Calculated properties

r²SCAN gives a dilute Te solute in TaVB3 (Cmcm) a heat of solution of Te on V's site of 6.34 eV, a heat of solution of Te on V's site at saturation of 6.42 eV and a change of volume by one atom of Te on V's site of 11.0 Å³.